With r2SCAN, we obtain for BaCu3V2O8(OH)2 [C2/m] a magnetic moment of 0.0 μB per atom.
Calculations on BaYFe2O5 [Pmma] with r²SCAN+U yield a magnetic moment of 0.0 μB per atom.
With r²SCAN+U, we obtain for Ag2NiAlF7 [Imma] a magnetic moment of 0.0 μB per atom. Experimentally, it has a saturation moment per atom of 0.00755 μB (spontaneous moment, extrapolated to 0 K, magnetisation).
With r²SCAN+rVV10, we obtain for Ce4As3 [I-43d] a magnetic moment of 1.0 μB per atom.